First-principles data

1. Na2YPuO4 (P2/m): r²SCAN electron density of states mass 10 m_e, effective density of conduction states at 300 K 8.4e+20 per cm³, distance to the next conduction band of its spin 0.15 eV, hole mass 44 m_e, hole density of states mass 16 m_e, effective density of valence states at 300 K 1.6e+21 per cm³
2. Cs3YSb2Te6 (C2/m): r2SCAN+rVV10 electrons per atom (filled shells, Cs 5p) 6.0, band centre from the valence band top (filled shells, Cs 5p) -8.92 eV, electrons per atom (filled shells, Y 4d) 1.8, electrons per atom (filled shells, Sb 5s) 2.0, band centre from the valence band top (filled shells, Sb 5s) -8.26 eV, electrons per atom (filled shells, Sb 5p) 2.6
3. MnSiON (Pca2_1): r²SCAN field gradient Vzz (O) 7.57 ×10²¹ V/m², field gradient's asymmetry (O) 0.89, quadrupole coupling size (O) 4.69 MHz, highest NQR line (O) 1.26 MHz, field gradient Vzz (N) -2.50 ×10²¹ V/m², field gradient's asymmetry (N) 0.42
4. Ti2AgAu (Pmma): r²SCAN net moment 0.0 μB/atom
5. Tl2Ce2MnS6 (C2/m): r2SCAN+rVV10 shifted to the HSE06 gap refractive index at long wavelengths 2.77, electronic permittivity 7.69, refractive index at 589 nm 2.72, birefringence at long wavelengths 0.187, birefringence at 589 nm 0.414, onset of direct absorption at 1 per μm 1.57 eV
6. Bi3BS6 (Cmc2_1): HSE06 theoretical least direct gap 1.99 eV, theoretical band gap with spin-orbit coupling 1.45 eV, theoretical least direct gap with spin-orbit coupling 1.51 eV
7. Rb6I5Br (C2/m): HSE06 theoretical least direct gap 4.93 eV, theoretical band gap with spin-orbit coupling 4.60 eV, theoretical least direct gap with spin-orbit coupling 4.60 eV
8. Mo2Ru6B (Fm-3m): r²SCAN mean Bader charge (Mo) 0.89 e, mean Bader charge (Ru) -0.29 e, mean Bader charge (B) -0.05 e